DFT results

We ran r²SCAN on a Ga atom (neighbours O at 1.84, 1.84 and 1.86 Å; H at 1.67 and 1.93 Å; nearest metal In at 2.91 Å; 1.61 Å from the defect) at an O vacancy holding two H (charge 0; as two H on metals; the missing O was bonded to 1 In and 2 Ga; nearest metals Ga at 1.6 Å, Ga at 2.1 Å, In at 2.4 Å, Ga at 3.2 Å and Ga at 3.6 Å) in indium gallium oxide (amorphous, 1 In per 5 Ga) (remark: not checked against measurements; a learned potential made the glass; with the core hole its sign may differ) and found that its initial-state Ga 1s core-level binding energy shift relative to the Ga average in the defect-free film is -0.17 eV and its initial-state chemical shift of the Ga 1s XPS binding energy from the same atom's defect-free value is 0.33 eV.
We ran r²SCAN on a Ga atom (bonded to 4 O; 2.34 Å from the defect) at interstitial H (charge +1; as a hydroxyl; nearest metals Ga at 2.3 Å, In at 2.5 Å, Zn at 2.5 Å, In at 2.8 Å and In at 3.4 Å) in InGaZnO4 in the amorphous phase (remark: not checked against measurements; a learned potential made the glass; includes a lasting rearrangement of the glass; without the cell's charged background, about 0.2 eV higher per unit of positive charge; with the core hole its sign may differ) and found that its initial-state Ga 1s core-level binding energy shift relative to the Ga average in the defect-free film is -0.28 eV and its initial-state chemical shift of the Ga 1s XPS binding energy from the same atom's defect-free value is -0.10 eV.
We ran r²SCAN on a Ga atom (bonded to 4 O; 3.12 Å from the defect) at interstitial H (charge +1; as a hydroxyl; nearest metals Ga at 2.5 Å, Ga at 2.5 Å, Ga at 2.7 Å, Ga at 2.9 Å and Ga at 3.1 Å) in Ga2O3 in the amorphous phase (remark: not checked against measurements; a learned potential made the glass; without the cell's charged background, about 0.2 eV higher per unit of positive charge; with the core hole its sign may differ) and found that its initial-state Ga 1s core-level binding energy shift relative to the Ga average in the defect-free film is 0.15 eV and its initial-state chemical shift of the Ga 1s XPS binding energy from the same atom's defect-free value is 0.25 eV.
We ran r²SCAN on a Ga atom (bonded to 4 O; 3.80 Å from the defect) at an O vacancy (charge 0; the missing O was bonded to 2 Ga and 1 Zn; nearest metals Zn at 1.6 Å, Ga at 1.7 Å, Ga at 2.4 Å, Ga at 3.1 Å and Ga at 3.2 Å) in gallium zinc oxide (amorphous, 2 Ga per 1 Zn) (remark: not checked against measurements; a learned potential made the glass; with the core hole its sign may differ) and found that its initial-state Ga 1s core-level binding energy shift relative to the Ga average in the defect-free film is -0.14 eV and its initial-state chemical shift of the Ga 1s XPS binding energy from the same atom's defect-free value is -0.18 eV.
When a Ga atom (bonded to 4 O; 3.46 Å from the defect) at an O vacancy holding one H (charge -1; as H on metal; the missing O was bonded to 2 In and 2 Ga; nearest metals Ga at 1.8 Å, In at 2.3 Å, In at 2.6 Å, Ga at 3.4 Å and Ga at 3.5 Å) in indium gallium oxide (amorphous, 3 In per 1 Ga) is calculated with r²SCAN (remark: not checked against measurements; a learned potential made the glass; the structure isn't a minimum in HSE06; it may ionize in a larger cell; metals trap two of the electrons, and in HSE06 such forms are almost never as stable as charge +1; includes a lasting rearrangement of the glass; without the cell's charged background, about 0.2 eV higher per unit of positive charge; with the core hole its sign may differ), the initial-state Ga 1s core-level binding energy shift relative to the Ga average in the defect-free film is 0.10 eV and the initial-state chemical shift of the Ga 1s XPS binding energy from the same atom's defect-free value is -0.17 eV.
We ran r²SCAN on a Ga atom (bonded to 4 O; 3.59 Å from the defect) at an O vacancy (charge 0; the missing O was bonded to 2 Ga and 1 Zn; nearest metals Ga at 1.6 Å, Zn at 1.7 Å, Ga at 2.8 Å, Zn at 3.0 Å and Ga at 3.2 Å) in gallium zinc oxide (amorphous, 1 Ga per 1 Zn) (remark: not checked against measurements; a learned potential made the glass; with the core hole its sign may differ) and found that its initial-state Ga 1s core-level binding energy shift relative to the Ga average in the defect-free film is 0.58 eV and its initial-state chemical shift of the Ga 1s XPS binding energy from the same atom's defect-free value is -0.11 eV.
When a Ga atom (bonded to 6 O; 3.41 Å from the defect) at an O vacancy holding two H (charge 0; as two H on metals; the missing O was bonded to 3 Ga; nearest metals Ga at 1.7 Å, Ga at 1.9 Å, Ga at 2.3 Å, Ga at 3.3 Å and Ga at 3.4 Å) in gallium zinc oxide (amorphous, 5 Ga per 1 Zn) is calculated with r²SCAN (remark: not checked against measurements; a learned potential made the glass; with the core hole its sign may differ), the initial-state Ga 1s core-level binding energy shift relative to the Ga average in the defect-free film is -0.28 eV and the initial-state chemical shift of the Ga 1s XPS binding energy from the same atom's defect-free value is -0.05 eV.
We ran r²SCAN on a Ga atom (bonded to 4 O; to 5 O without the defect; 3.92 Å from the defect) at an O vacancy (charge +2; the missing O was bonded to 1 Ga and 2 Zn; nearest metals Zn at 1.9 Å, Ga at 2.2 Å, Zn at 2.6 Å, Ga at 3.2 Å and Ga at 3.9 Å) in gallium zinc oxide (amorphous, 1 Ga per 2 Zn) (remark: not checked against measurements; a learned potential made the glass; includes a lasting rearrangement of the glass; without the cell's charged background, about 0.2 eV higher per unit of positive charge; with the core hole its sign may differ) and found that its initial-state Ga 1s core-level binding energy shift relative to the Ga average in the defect-free film is -0.08 eV and its initial-state chemical shift of the Ga 1s XPS binding energy from the same atom's defect-free value is -0.36 eV.